Calculated properties

Pr₄Pd₁₀In₂₁ (C2/m) / DFT (r2SCAN) / electron occupation of the 5p subshell per indium atom 2.0 / indium 5p band centre (filled states only, Fermi level at zero) -3.18 eV
Sr₃Ni₄Ge₄ (Immm) / DFT (r2SCAN) / electron occupation of the 3d subshell per nickel atom 9.0 / nickel 3d band centre (filled states only, Fermi level at zero) -1.71 eV / electron occupation of the 4s subshell per germanium atom 1.6 / germanium 4s band centre (filled states only, Fermi level at zero) -8.70 eV / electron occupation of the 4p subshell per germanium atom 3.4 / germanium 4p band centre (filled states only, Fermi level at zero) -2.68 eV
CsAcGeS₄ (P2₁/m) / r2SCAN+rVV10 / electron occupation of the 5p subshell per cesium atom 6.0 / band center ε_5p − E_VBM of occupied Cs states -7.37 eV / electron occupation of the 6d subshell per actinium atom 1.7 / electron occupation of the 5f subshell per actinium atom 0.5 / band center ε_5f − E_VBM of occupied Ac states -2.94 eV / electron occupation of the 4s subshell per germanium atom 1.1
CaAu₄ZnGa₂ (R-3m) / DFT (r2SCAN) / electron occupation of the 4p subshell per gallium atom 2.6 / gallium 4p band centre (filled states only, Fermi level at zero) -3.44 eV
EuSc2Se4 (Pnma) / DFT (r2SCAN) / electron occupation of the 5d subshell per europium atom 1.4 / electron occupation of the 4f subshell per europium atom 6.9 / band center ε_4f − E_VBM of occupied Eu states -0.07 eV / electron occupation of the 3d subshell per scandium atom 1.6 / electron occupation of the 4p subshell per selenium atom 4.7 / band center ε_4p − E_VBM of occupied Se states -3.46 eV
Sc3Pt3Al8 (C2/m) / DFT (r2SCAN) / electron occupation of the 3d subshell per scandium atom 1.9 / scandium 3d band centre (filled states only, Fermi level at zero) -2.11 eV / electron occupation of the 5d subshell per platinum atom 9.0 / platinum 5d band centre (filled states only, Fermi level at zero) -4.33 eV / electron occupation of the 3p subshell per aluminum atom 2.3 / aluminum 3p band centre (filled states only, Fermi level at zero) -3.76 eV
Ca₄AuIn₃ (P4/mmm) / DFT (r2SCAN) / electron occupation of the 5d subshell per gold atom 9.8 / gold 5d band centre (filled states only, Fermi level at zero) -4.43 eV / electron occupation of the 5s subshell per indium atom 1.6 / indium 5s band centre (filled states only, Fermi level at zero) -5.28 eV / electron occupation of the 5p subshell per indium atom 2.8 / indium 5p band centre (filled states only, Fermi level at zero) -1.58 eV
Sr₂ReO₃N (Cmcm) / DFT (r2SCAN) / electron occupation of the 5d subshell per rhenium atom 4.6 / rhenium 5d band centre (filled states only, Fermi level at zero) -4.61 eV / electron occupation of the 2p subshell per oxygen atom 5.2 / oxygen 2p band centre (filled states only, Fermi level at zero) -4.11 eV / electron occupation of the 2p subshell per nitrogen atom 4.1 / nitrogen 2p band centre (filled states only, Fermi level at zero) -5.22 eV
K₂Sn₅Cl₁₂ (C2/m) / r2SCAN+rVV10 / electron occupation of the 3p subshell per potassium atom 6.0 / band center ε_3p − E_VBM of occupied K states -12.75 eV / electron occupation of the 5s subshell per tin atom 1.9 / band center ε_5s − E_VBM of occupied Sn states -5.28 eV / electron occupation of the 5p subshell per tin atom 1.4 / electron occupation of the 3p subshell per chlorine atom 5.5
BiAuSe (P3m1) / r2SCAN+rVV10 / electron occupation of the 6s subshell per bismuth atom 1.9 / bismuth 6s band centre (filled states only, Fermi level at zero) -11.08 eV / electron occupation of the 6p subshell per bismuth atom 2.8 / bismuth 6p band centre (filled states only, Fermi level at zero) -3.75 eV / electron occupation of the 5d subshell per gold atom 9.5 / gold 5d band centre (filled states only, Fermi level at zero) -4.88 eV
Ru-1212 (Sr₂GdCu₂RuO₈) (P4/mmm) / r2SCAN+U / electron occupation of the 4d subshell per ruthenium atom 5.6 / band center ε_4d − E_VBM of occupied Ru states -4.82 eV / electron occupation of the 2p subshell per oxygen atom 5.1 / band center ε_2p − E_VBM of occupied O states -3.00 eV
BiCd(BF4)F6 (P21/c) / DFT (r2SCAN) / electron occupation of the 6s subshell per bismuth atom 0.9 / band center ε_6s − E_VBM of occupied Bi states -7.75 eV / electron occupation of the 6p subshell per bismuth atom 0.8 / band center ε_6p − E_VBM of occupied Bi states -3.01 eV / electron occupation of the 4d subshell per cadmium atom 10 / band center ε_4d − E_VBM of occupied Cd states -4.26 eV
Bi₂₅FeO₃₉ (P1) / r2SCAN+U / electron occupation of the 6s subshell per bismuth atom 1.7 / band center ε_6s − E_VBM of occupied Bi states -8.24 eV / electron occupation of the 6p subshell per bismuth atom 1.4 / band center ε_6p − E_VBM of occupied Bi states -3.40 eV / electron occupation of the 3d subshell per iron atom 5.7 / band center ε_3d − E_VBM of occupied Fe states -4.89 eV
Sr6Te3SeS2 (C2/m) / r2SCAN+rVV10 / electron occupation of the 5s subshell per tellurium atom 1.8 / band center ε_5s − E_VBM of occupied Te states -9.69 eV / electron occupation of the 5p subshell per tellurium atom 5.4 / band center ε_5p − E_VBM of occupied Te states -1.24 eV / electron occupation of the 4p subshell per selenium atom 5.4 / band center ε_4p − E_VBM of occupied Se states -1.82 eV
HgSn₃SbAs (P2₁/m) / r2SCAN+rVV10 / electron occupation of the 5d subshell per mercury atom 9.9 / mercury 5d band centre (filled states only, Fermi level at zero) -7.57 eV / electron occupation of the 5s subshell per tin atom 1.7 / tin 5s band centre (filled states only, Fermi level at zero) -6.85 eV / electron occupation of the 5p subshell per tin atom 2.4 / tin 5p band centre (filled states only, Fermi level at zero) -3.43 eV
Ba₄Sn₃O₁₀ (Cmce) / DFT (r2SCAN) / electron occupation of the 5p subshell per barium atom 5.9 / band center ε_5p − E_VBM of occupied Ba states -10.59 eV / electron occupation of the 5s subshell per tin atom 0.7 / band center ε_5s − E_VBM of occupied Sn states -5.83 eV / electron occupation of the 5p subshell per tin atom 0.9 / band center ε_5p − E_VBM of occupied Sn states -3.15 eV
MgRu2Al2 (P4/mbm) / DFT (r2SCAN) / electron occupation of the 4d subshell per ruthenium atom 7.8 / ruthenium 4d band centre (filled states only, Fermi level at zero) -2.27 eV / electron occupation of the 3p subshell per aluminum atom 2.2 / aluminum 3p band centre (filled states only, Fermi level at zero) -3.66 eV
La₇Co₂Zn₂ (Cmmm) / DFT (r2SCAN) / electron occupation of the 5d subshell per lanthanum atom 2.4 / lanthanum 5d band centre (filled states only, Fermi level at zero) -1.38 eV / electron occupation of the 4f subshell per lanthanum atom 0.2 / lanthanum 4f band centre (filled states only, Fermi level at zero) -1.17 eV / electron occupation of the 3d subshell per cobalt atom 7.9 / cobalt 3d band centre (filled states only, Fermi level at zero) -1.69 eV
K2TeSe (Pnma) / r2SCAN+rVV10 / electron occupation of the 4p subshell per selenium atom 4.9 / band center ε_4p − E_VBM of occupied Se states -1.90 eV
C₁₂H₆Br₂Cu₂FeN₈ (C2/c) / r2SCAN+rVV10 / electron occupation of the 2p subshell per nitrogen atom 3.4 / band center ε_2p − E_VBM of occupied N states -5.40 eV / electron occupation of the 1s subshell per hydrogen atom 0.6 / band center ε_1s − E_VBM of occupied H states -7.45 eV / electron occupation of the 4p subshell per bromine atom 4.9 / band center ε_4p − E_VBM of occupied Br states -3.64 eV
GeO₂N (Pm) / r2SCAN+rVV10 / electron occupation of the 4s subshell per germanium atom 0.5 / band center ε_4s − E_VBM of occupied Ge states -7.32 eV / electron occupation of the 4p subshell per germanium atom 1.0 / band center ε_4p − E_VBM of occupied Ge states -4.05 eV / electron occupation of the 2p subshell per oxygen atom 5.0 / band center ε_2p − E_VBM of occupied O states -2.23 eV
Hf3TaRu2 (P4/mmm) / DFT (r2SCAN) / electron occupation of the 5d subshell per hafnium atom 2.9 / hafnium 5d band centre (filled states only, Fermi level at zero) -2.43 eV / electron occupation of the 5d subshell per tantalum atom 4.0 / tantalum 5d band centre (filled states only, Fermi level at zero) -1.59 eV / electron occupation of the 4d subshell per ruthenium atom 7.4 / ruthenium 4d band centre (filled states only, Fermi level at zero) -2.66 eV
C₈H₄F₄N₂O (P-1) / r2SCAN+rVV10 / electron occupation of the 2p subshell per nitrogen atom 3.5 / band center ε_2p − E_VBM of occupied N states -6.22 eV / electron occupation of the 2p subshell per fluorine atom 5.2 / band center ε_2p − E_VBM of occupied F states -6.61 eV
K₄Ba₂GeP₄ (Cc) / r2SCAN+rVV10 / electron occupation of the 3p subshell per potassium atom 6.0 / band center ε_3p − E_VBM of occupied K states -14.46 eV / electron occupation of the 5p subshell per barium atom 6.0 / band center ε_5p − E_VBM of occupied Ba states -13.04 eV / electron occupation of the 4s subshell per germanium atom 1.3 / band center ε_4s − E_VBM of occupied Ge states -8.89 eV
MoMnInC (P-3m1) / DFT (r2SCAN) / electron occupation of the 5p subshell per indium atom 2.2 / indium 5p band centre (filled states only, Fermi level at zero) -3.98 eV / electron occupation of the 2p subshell per carbon atom 3.2 / carbon 2p band centre (filled states only, Fermi level at zero) -5.50 eV
BiTaO₄ (Pnc2) / DFT (r2SCAN) / electron occupation of the 2p subshell per oxygen atom 4.9 / band center ε_2p − E_VBM of occupied O states -2.70 eV
Sr₂Au₈Bi (C2/m) / DFT (r2SCAN) / electron occupation of the 5d subshell per gold atom 9.8 / gold 5d band centre (filled states only, Fermi level at zero) -4.25 eV / electron occupation of the 6s subshell per bismuth atom 1.9 / bismuth 6s band centre (filled states only, Fermi level at zero) -10.97 eV / electron occupation of the 6p subshell per bismuth atom 3.4 / bismuth 6p band centre (filled states only, Fermi level at zero) -3.52 eV
Zr₆SnSb (Amm2) / DFT (r2SCAN) / electron occupation of the 4d subshell per zirconium atom 3.2 / zirconium 4d band centre (filled states only, Fermi level at zero) -1.43 eV / electron occupation of the 5s subshell per tin atom 1.3 / tin 5s band centre (filled states only, Fermi level at zero) -8.12 eV / electron occupation of the 5p subshell per tin atom 3.1 / tin 5p band centre (filled states only, Fermi level at zero) -2.86 eV
Sc2V2Ge2N (I4/mmm) / DFT (r2SCAN) / electron occupation of the 4p subshell per germanium atom 3.4 / germanium 4p band centre (filled states only, Fermi level at zero) -2.77 eV / electron occupation of the 2p subshell per nitrogen atom 4.2 / nitrogen 2p band centre (filled states only, Fermi level at zero) -5.44 eV
delafossite YCuO2 (R-3m) / DFT (r2SCAN) / electron occupation of the 4d subshell per yttrium atom 1.2 / band center ε_4d − E_VBM of occupied Y states -3.80 eV / electron occupation of the 3d subshell per copper atom 9.6 / band center ε_3d − E_VBM of occupied Cu states -1.00 eV / electron occupation of the 2p subshell per oxygen atom 5.0 / band center ε_2p − E_VBM of occupied O states -3.65 eV
AuSnBi₂ (P4/nmm) / r2SCAN+rVV10 / electron occupation of the 6s subshell per bismuth atom 1.9 / bismuth 6s band centre (filled states only, Fermi level at zero) -10.86 eV / electron occupation of the 6p subshell per bismuth atom 3.1 / bismuth 6p band centre (filled states only, Fermi level at zero) -2.67 eV
YAuIn₃ (I4mm) / DFT (r2SCAN) / electron occupation of the 5p subshell per indium atom 2.3 / indium 5p band centre (filled states only, Fermi level at zero) -3.60 eV